First-principles data

EAM (force field) gives trigonal CoNi<sub>4</sub>Pd (11-20) (P3m1) (6.3 Å slab) a surface energy per unit area of 1.90 J m⁻².